Calculated properties

Crystal	Space group	Case	Method	Remark	Result
AuIn2	Fm-3m	+3% biaxial strain in the (110) plane	WC	-	density of states within about 0.2 eV of the Fermi energy 0.346 states/eV per atom; mean Fermi speed 11.53 10⁵ m/s
ordered RhAl$_{1.5}$In$_{1.5}$	#26	pressurized to 2 GPa	PBEsol	-	density of states within about 0.4 eV of the Fermi energy 0.360 states/eV per atom
Mg4ScAlO7	P63/mmc	-	PBEsol	-	directionally averaged hole effective mass (harmonic mean) 1.290 m0
C49 HfGe$_{2}$	-	-1.5% strain applied along the [100] axis	r²SCAN	-	maximum distance from Hf to its first-shell neighbors 3.116 Å; mean transverse strain ε$_{trans}$ 0.439 %
PdAg	#11	-	r²SCAN	-	polycrystalline shear wave velocity 1.918 km s⁻¹; θ$_{D}$ from the mean sound velocity 255.1 K
CaGa$_{4}$O$_{7}$	#15	+1.5% strain applied along the [010] axis	PBEsol	-	theoretical lowest direct bandgap 2.598 eV
Cu$_{2}$Mo$_{2}$O$_{7}$	#2	-	r²SCAN	without LO-TO splitting	top zone-centre optical mode 935 cm⁻¹
Mg$_{2}$SOCl$_{2}$	#5	-	HSE06+D3	-	electron effective mass m* 0.51 m0
TiNb$_{3}$Ga$_{4}$	#25	under biaxial strain of +2% in the (001) plane	PET-MAD-S 1.6 (machine-learned potential)	-	elastic strain energy 10.98 meV atom⁻¹; average in-plane stress (tensile positive) 5.255 GPa
Be$_{5}$Fe	#216	+3% strain applied along the [001] axis	PBEsol+DMFT	-	largest long-lived d-shell local moment in the paramagnetic state 0.859 μB; maximum instantaneous local moment of a d shell 1.779 μB; quasi-particle mass in units of the bare band mass 1.877
Nb$_{3}$W$_{2}$Mo$_{4}$	#164	-	r²SCAN	-	Hill shear modulus 110.1 GPa; VRH-averaged elastic modulus E 288.4 GPa; elastic modulus C$_{11}$ 394.4 GPa; elastic modulus C$_{12}$ 169.9 GPa; elastic modulus C$_{13}$ 196.5 GPa; elastic modulus C$_{33}$ 354.6 GPa
PtCu$_{3}$	#221	+1.5% strain applied along the [110] axis	r2SCAN-L	doubtful	mean Fermi speed 5.556 10⁵ m/s